compound; space group; system; functional; remark; result
LuC₃O₆H₃; R3m; -; r2SCAN; without LO-TO splitting; highest zone-center phonon frequency 3085 cm⁻¹
Na2Pt; Fm-3m; -; PBEsol; -; volume 25 Å³ per atom
Mo₂CrMn₃; R-3m; -0.5% (0001) biaxial strain; MACE-MPA-0 (machine-learned potential); -; "energy relative to the unstrained cell 0.710 meV/atom; mean in-plane stress, positive in tension -1.779 GPa"
AgMnInS₃; P1; +2% (001) biaxial strain; N12; -; "largest spin moment on one atom 3.994 μB; energy relative to the unstrained cell 4.410 meV/atom; mean in-plane stress, positive in tension 1.740 GPa"
Sc2PtPd; P4/mmm; -; HSE12s; -; "density of states within about 0.2 eV of the Fermi level 0.461 states/eV per atom; mean Fermi velocity 8.256 10⁵ m/s; shear modulus (Hill average) 38.49 GPa; Young's modulus (Hill average) 105.1 GPa; elastic constant C11 184.4 GPa; elastic constant C12 100.9 GPa"
SnGe₅; Imm2; +1.5% (010) biaxial strain; r2SCAN; -; "density of states within about 0.2 eV of the Fermi level 0.018 states/eV per atom; energy relative to the unstrained cell 5.062 meV/atom; mean in-plane stress, positive in tension 2.122 GPa"
hcp cadmium; -; under uniaxial strain of -2.25% in the [11-20] direction, other dimensions fixed; HSE06; -; lowest optical phonon at the zone centre (negative if imaginary) 41.84 cm⁻¹
Mg2YLu2In; P3m1; -; MACE-MPA-0 (machine-learned potential); -; formation energy -0.2 eV per atom
Ca2Pd2Si; Immm; -; r2SCAN; -; "density 5.141 g/cm³; mean distance to the nearest neighbour 2.710 Å; lattice constant a 4.114 Å; lattice constant b 5.599 Å; lattice constant c 9.006 Å; mean distance from the Ca site to its 15 nearest neighbours 3.320 Å"
NaAuF2; P21/m; -; r2SCAN; -; formation energy -1.7 eV per atom
Ti4NbC4; I4/m; -; GFN1-xTB (tight binding); -; bulk modulus 233 GPa
B₃Al₂N₃P₂; R3m; -; r2SCAN; -; lowest optical phonon at the zone centre (negative if imaginary) 70.41 cm⁻¹
CsLiNiF₆; P312; constrained to the CsLiPdF₆ lattice; HSE06; -; "mean distance to the nearest neighbour 1.957 Å; mean distance from the Ni site to its 6 nearest neighbours 1.776 Å"
W₂MoS₆; Cm; -; r²SCAN+D3(BJ); -; "shortest distance from S to its first shell of neighbours 2.395 Å; longest distance from S to its first shell of neighbours 2.408 Å"
HgPb₂ZnTe₄; C2/m; -; r2SCAN; -; lowest optical phonon at the zone centre (negative if imaginary) -43.29 cm⁻¹
MgZnGa₄O₈; F-43m; -; PBEsol+D3(BJ); -; volume 10 Å³ per atom